Simulation summary

With LC-ωPBE, we obtain for Ga2AlAsTe2S (Cm) a calculated band gap of 6.71 eV. Calculations on the (010) surface of Cs3IrF6 (C2/m) (slab thickness = 12.8 Å) with DFT-HSE06 yield a calculated band gap of 3.44 eV. With DFT-HSE06, we obtain for a neutral Zn vacancy (site 1 of 5) in HgZn5Se6 (P1) (24-atom cell, from the pure elements) (remark: doubtful: it includes the strain energy of another functional's geometry) a defect formation energy of 4.23 eV. Calculations on the (110) surface of MnRuNiGa (F-43m) (slab thickness = 4.1 Å) with DFT-r2SCAN yield a density of states within about 0.2 eV of the Fermi level of 0.793 states/eV per atom and a largest spin moment on one atom of 3.923 μB.